According to PET-MAD-S 1.6 (machine-learned potential), Sb4GaPAs4 [#160] (lattice parameters set to In4GaPAs4 values) (remark: without LO-TO splitting) has a top optical phonon of 219 cm-1.
According to HSE06, In2Al2PAs3 [#115] (biaxially strained by -1% in the (110) plane) (remark: without LO-TO splitting) has a top optical phonon of 379 cm-1.